Calculated properties

Task: estimate the r²SCAN result for vanadium on the Co site in C15 Co2Nb in Fd-3m, #227 (1 in 16).
Answer: 589 nm refractive index 3.109 and 193 nm refractive index 1.023

Q: What does mBJ give for ordered CdSe0.125Te0.875 in Pmm2, #25 (remark: doubtful)?
A: The 589 nm refractive index is 2.829, the 193 nm refractive index is 2.008 and the imaginary refractive index (193 nm) is 2.132.

Q: What does GGA-PBEsol give for the Mg-Zr-Rh-Ga compound MgZrRhGa in F-43m, #216 (remark: doubtful: two programs disagree under PBEsol)?
A: The 589 nm refractive index is 3.349.

Q: What does GGA-PBEsol give for the Sn_As defect in thorium arsenide (Th3As4) in I-43d, #220 (1 in 16) (remark: doubtful)?
A: The 589 nm refractive index is 4.485.

Task: estimate the GGA-PBEsol result for Pt2BiSbAs2 in P21 (remark: doubtful).
Answer: 589 nm refractive index 4.838